DFT results

We ran r²SCAN+D3(BJ) on P_N in AgH₄WNS₄ (space group I4̄) (substitution level 1/4) and found that its calculated largest gap near EF is 1.888 eV and its calculated energy gap between occupied and unoccupied states is 1.888 eV.
We ran GGA-PBEsol on Ti_Zr (site 2 of 3) in Zr₂S₃ (space group P3̄1c) (substitution level 1/16) and found that its substitution energy E_sub is 0.3 eV.
We ran GGA-PBEsol on the BaPt₄B₄ (001) surface (space group I4/m) (3.5 Å slab) and found that its surface energy γ is 1.3 J/m².
When the MgZrSb (001) surface (space group I4/mmm) (7.4 Å slab) is calculated with GGA-PBEsol, the density of states N(E) averaged over approximately EF ± 0.2 eV is 0.544 states/eV per atom.
When the ordered GaP₀.₄As₀.₄Sb₀.₂ (100) surface (space group C2) (17.9 Å slab) is calculated with PBEsol+D3(BJ), the calculated bandgap energy is 1.1 eV.
When the TiPt (001) surface (space group Pnma) (8.2 Å slab) is calculated with PET-OMAD-S (machine-learned potential), the surface energy γ is 2.1 J/m².
When In_Mo (site 2 of 2) in VMo₂TaS₈ (space group Pmm2) (substitution level 1/4) is calculated with PBEsol+DMFT, the largest persistent d-electron local moment in the paramagnet is 0.362 Bohr magnetons and the largest equal-time local magnetic moment of any d shell is 1.802 Bohr magnetons.
When La₂Pt₃InGe₄ (space group P4̄m2) is calculated with AM05, the density of states N(E) averaged over approximately EF ± 0.4 eV is 0.342 states/eV per atom.
When a neutral Ni vacancy in HNiOF (space group R3m) (28-atom cell) is calculated with MGGAC, the net μ_spin per cell is 10 Bohr magnetons and the maximum atom-resolved spin moment is 1.600 Bohr magnetons.
When the Ba₄AsBr₅ (100) surface (space group Immm) (7.3 Å slab) is calculated with DFT-LDA (remark: doubtful: it includes the strain energy of another functional's geometry), the surface energy γ is 0.6 J/m².
When Zr4TiO5 (space group C2/m) is calculated with GGA-PBEsol (remark: doubtful: the average over energy may be far from the value at the Fermi level itself, and can even change the other way), the density of states N(E) averaged over approximately EF ± 0.4 eV is 0.392 states/eV per atom.
We ran r²SCAN on a neutral Ti vacancy in Zn2TiO4 (space group Fd-3m) (28-atom cell) and found that its net μ_spin per cell is 4 Bohr magnetons and its maximum atom-resolved spin moment is 0.693 Bohr magnetons.
When La₂CoCuC (space group P4/mmm) is calculated with MS0, the density of states N(E) averaged over approximately EF ± 0.4 eV is 0.547 states/eV per atom.
We ran MS-PBEl on Ir₃PtAl₄ (space group P4/mmm) (remark: doubtful: it includes the strain energy of another functional's geometry) and found that its formation energy per atom is -1.0 eV/atom.
When TiPtSi (space group P63mc) is calculated with mBEEF, the density of states N(E) averaged over approximately EF ± 0.4 eV is 0.386 states/eV per atom.
When HfSnPtS₆ (space group P312) is calculated with rVV10, the direction-averaged hole mass mh (harmonic mean) is 0.739 mₑ, the elastic modulus C11 is 72.55 GPa, the elastic modulus C12 is 74.36 GPa, the elastic modulus C13 is 16.25 GPa and the elastic modulus C33 is 32.54 GPa.
When IrGe (space group Pnma) is calculated with HISS+SOC, the calculated bandgap energy is 0.0 eV. Experiment gives it a band gap of 0 eV (B13, MnP type, a metal, no gap).
When HgTl₂F₂ (space group I4/mmm) is calculated with HSE, the calculated largest gap near EF is 1.464 eV and the calculated energy gap between occupied and unoccupied states is 1.464 eV.
When the rocksalt SnTe (112̄0) surface (space group Fm3̄m) (4.4 Å slab) is calculated with DFT-LDA, the CBM depth below vacuum is 4.1 eV. Experimentally, SnTe (cubic, Fm-3m) has an electron affinity of 4.5 eV (298 K).
When Ni_Mn (next to 4 Co and 4 Mn) in Mn₂CoSn (space group F4̄3m) (substitution level 1/16) is calculated with GGA-PBEsol (remark: doubtful: the cells may be in different spin or electronic states, so their differences needn't come from the stated change), the lattice parameter a is 5.925 Å, the average nearest-neighbor distance at the 8-coordinate dopant site is 2.606 Å and the change in cell volume per atom is 0.393 %.
When the (10-10) surface of Sc2Au4ZnGa (space group R-3m) (5.3 Å film) is calculated with r²SCAN, the surface energy γ is 0.9 J/m².
We ran GGA-PBEsol on the (11-20) surface of HgAsP (space group P3m1) (10.5 Å film) and found that its density of states N(E) averaged over approximately EF ± 0.2 eV is 0.157 states/eV per atom.
When the InNiO₃ (001) surface (space group Pnma) (5.1 Å slab) is calculated with r²SCAN, the ionization energy is 6.2 eV.
When the (100) surface of Fe3Al (space group I4/mmm) (6.0 Å film) is calculated with GGA-PBEsol, the average nearest-neighbor distance ⟨dNN⟩ is 2.407 Å, the height difference between the highest and lowest nuclei in the film is 4.206 Å and the closest atom–atom distance is 2.359 Å.
When V_Cs× in Cs₂ZnS₂ (space group Ibam) (calculated in a cell of 30 atoms) is calculated with r²SCAN, the average outward relaxation of the first-neighbor shell around the defect is -0.048 Å and the max. displacement of host atoms is 0.322 Å.
When Y₂RuIn₃ (space group P6₃/mmc) is calculated with GGA-PBEsol, the density of states N(E) averaged over approximately EF ± 0.4 eV is 0.582 states/eV per atom, the Voigt–Reuss–Hill shear modulus is 49.24 GPa, the polycrystalline Young's modulus (Hill) is 125.8 GPa, the elastic modulus C11 is 141.0 GPa, the elastic modulus C12 is 73.92 GPa and the elastic modulus C13 is 57.20 GPa.
We ran r²SCAN+SOC on Sᵢ× in TaNb₄Se₂S₂ (space group C2/m) (calculated in a cell of 27 atoms) and found that its density of states N(E) averaged over approximately EF ± 0.4 eV is 0.471 states/eV per atom.
When the (101) surface of ThCr2Si2-type BaRh2As2 (space group I4/mmm) (11.5 Å film) is calculated with GGA-PBEsol, the surface energy γ is 1.0 J/m².
When Ta_Ag (5-fold site) in Ag₆SiSO₈ (space group I4₁/amd) (substitution level 1/12) is calculated with r²SCAN, the lattice constant c is 18.88 Å, the average nearest-neighbor distance at the 2-coordinate dopant site is 1.915 Å and the change in cell volume per atom is 1.384 %.
We ran r²SCAN on v_V× in VSbO₅ (space group C2/c) (28-atom cell, μi = μi(pure element)) and found that its formation enthalpy is 13.7 eV.
When V_Ge× in Ti₃Ta₂Ge₃ (space group P6₃/mcm) (32-atom cell, μi = μi(pure element)) is calculated with LAK (remark: doubtful: it includes the strain energy of another functional's geometry), the formation enthalpy is 3.3 eV.
We ran HSEsol+SOC on SrPtAl₆ (space group P4/mmm) and found that its calculated bandgap energy is 0.0 eV.